Calculated properties

Calculations on MgGaAl14 [No. 38] with DFT (r2SCAN) yield an ε2 at 3 eV excluding the intraband (Drude) term of 4.2 and an ε2 at 5 eV excluding the intraband (Drude) term of 1.0.
With hybrid DFT (HSE06), we obtain for (NO2)2(S3O10) [No. 9] a computed Eg (direct) of 4.03 eV and a computed electronic band gap Eg with SOC included of 4.03 eV.
Calculations on Ba4GaBi [No. 15] with DFT (r2SCAN) yield a Ba 5d PDOS at EF (states/eV/Ba atom) of 0.34, a Ga 4s PDOS at EF (states/eV/Ga atom) of 0.019, a Ga 4p PDOS at EF (states/eV/Ga atom) of 0.51, a Bi 6s PDOS at EF (states/eV/Bi atom) of 0.015 and a Bi 6p PDOS at EF (states/eV/Bi atom) of 0.096.
Calculations on C4H4F3LiO6S [P21/c] with r2SCAN+rVV10 yield a bulk modulus of 14 GPa.
Calculations on Sr2Cu3Ge5 [No. 72] with DFT (r2SCAN) yield a Sr 4d PDOS at EF (states/eV/Sr atom) of 0.20, a Cu 3d PDOS at EF (states/eV/Cu atom) of 0.10, a Ge 4s PDOS at EF (states/eV/Ge atom) of 0.038 and a Ge 4p PDOS at EF (states/eV/Ge atom) of 0.32.
With DFT (r2SCAN), we obtain for Ti3Ni2Rh [No. 10] an occupation n_3d per Ti atom of 2.9, an occupied Ti 3d band center relative to the Fermi level of -2.35 eV, an occupation n_3d per Ni atom of 8.8, an occupied Ni 3d band center relative to the Fermi level of -2.51 eV, an occupation n_4d per Rh atom of 8.3 and an occupied Rh 4d band center relative to the Fermi level of -3.57 eV.
With DFT (r2SCAN), we obtain for AgZnSn [I4/mmm] an ε2 at 0.5 eV excluding the intraband (Drude) term of 55, an ε2 at 0.75 eV excluding the intraband (Drude) term of 50, an ε2 at 1 eV excluding the intraband (Drude) term of 54, an ε2 at 1.25 eV excluding the intraband (Drude) term of 59, an ε2 at 1.5 eV excluding the intraband (Drude) term of 31 and an ε2 at 2 eV excluding the intraband (Drude) term of 21.
Calculations on BaRuIn2Ga [No. 123] with DFT (r2SCAN) yield an average Bader charge of Ba of 1.11 e, an average Bader charge of Ru of -1.00 e, an average Bader charge of In of -0.03 e and an average Bader charge of Ga of -0.04 e.